First-principles data

HfTa9Nb2C6 in P31m by r2SCAN => compression modulus 257 GPa
CuAl$_4$As$_3$Te$_2$ in #119 by r2SCAN => compression modulus 68 GPa
TlAlSiO$_4$ in #161 by r2SCAN => compression modulus 30 GPa
Cs$_2$NaInAs$_2$ in #72 by r²SCAN+rVV10 => compression modulus 22 GPa
AgCu$_2$TaTe$_4$ in #111 by r2SCAN => compression modulus 28 GPa
Ba$_2$CaMg$_2$As$_2$F$_4$ in #139 by r2SCAN => compression modulus 55 GPa
Lu2MoO6 in P321 by r2SCAN => compression modulus 127 GPa
Pb$_2$YRuO$_6$ in #12 by r2SCAN => compression modulus 142 GPa
Ta$_{10}$Sb$_5$As$_2$Te in #6 by r²SCAN+rVV10 => compression modulus 121 GPa
Be$_2$W$_3$O$_8$ in #186 by r2SCAN => compression modulus 189 GPa
Co$_2$OsGe$_4$ in #88 by r2SCAN => compression modulus 174 GPa
Cs$_3$RbSnO$_4$ in #14 by r2SCAN => compression modulus 30 GPa
UWO$_6$ in #1 by r²SCAN+U => compression modulus 30 GPa
LiMgSc6Zr4N12 in Fmm2 by r2SCAN => compression modulus 211 GPa
K$_2$ZnI$_4$ (dipotassium tetraiodozincate) in #4 by r²SCAN+rVV10 => compression modulus 12 GPa
CaSn$_4$Te$_5$ in #129 by r²SCAN+rVV10 => compression modulus 45 GPa